| compound | theory | d(Pd-P), centre to ligand [angstrom] | intrinsic atomic orbital charge on the central Pd [e] | Q_Bader of the central Pd [e] |
|---|---|---|---|---|
| gaseous Pd(PF3)3 | PBE0-D3(BJ) | 2.248 | -0.03 | -0.14 |